Computed values

r²SCAN predicts that the (110) facet of tetragonal Ni$_{4}$Co$_{5}$ (I4/mmm) (outermost layer CoNi$_{2}$, subsurface 3 Co) has a surface energy per unit area of 2.47 J m⁻².
r²SCAN predicts that the (100) facet of orthorhombic ScGdO$_{3}$ (Pnma) (outermost layer 2 O, subsurface GdO) has a surface energy per unit area of 1.38 J m⁻².
r²SCAN gives the (01-12) surface of BaGeF6 (R-3m) (ending in F over 2 F) a surface energy per unit area of 0.52 J m⁻².
r²SCAN gives the (210) facet of orthorhombic PuSi (Pnma) (outermost layer Si, subsurface Pu) a surface energy per unit area of 1.16 J m⁻².
r²SCAN gives the (101) facet of tetragonal Nb$_{7}$BaO$_{9}$ (P4/mmm) (outermost layer a half-occupied layer of O, subsurface Nb$_{2}$O$_{2}$) a surface energy per unit area of 1.78 J m⁻².
r²SCAN gives the (110) facet of pyrite FeS$_{2}$ (Pa-3) (outermost layer S, subsurface Fe$_{2}$S$_{2}$) a surface energy per unit area of 1.62 J m⁻².
r²SCAN+U predicts that the (10-17) facet of rhombohedral HfMnO$_{3}$ (R-3) (outermost layer O, subsurface Mn, O and HfO) has a surface energy per unit area of 0.94 J m⁻².
r²SCAN predicts that the (110) facet of tetragonal Al$_{3}$CuNi$_{2}$ (P4/mmm) (outermost layer Al3CuNi2, subsurface Al3CuNi2) has a surface energy per unit area of 1.55 J m⁻².